DFT results

rev-vdW-DF2 with HSE06 band edges gives Ga on In's site in InAlP2 (P-4m2) (with the pure elements as reservoirs) (remark: not checked against measurements) a defect formation energy at mid-gap of -0.45 eV and a most stable charge state with the Fermi level at midgap of 0.00 e. HSE06 predicts that C on Sb's site in Al4Sb3As (P-43m) (an ordered alloy, with the pure elements as reservoirs) (remark: not checked against measurements) has a defect formation energy at mid-gap of 1.74 eV, a most stable charge state with the Fermi level at midgap of -1 e and an E_form at the VBM (q = -1) of 2.46 eV.